DFT results

Task: estimate the r2SCAN result for HfFeAl2 in No. 11.
Answer: DOS at the Fermi level (SOC included) 0.36 per eV per atom and SOC-corrected cohesive energy 4.79 eV/atom

Q: What does r2SCAN give for BiSc6Se3 in No. 11?
A: The DOS at the Fermi level (SOC included) is 0.65 per eV per atom.

Q: What does r2SCAN give for SrNb6Sn6 in No. 191?
A: The DOS at the Fermi level (SOC included) is 0.45 per eV per atom.

Task: estimate the r2SCAN result for YIr2B2 in Fddd.
Answer: DOS at the Fermi level (SOC included) 0.42 per eV per atom and SOC-corrected cohesive energy 6.68 eV/atom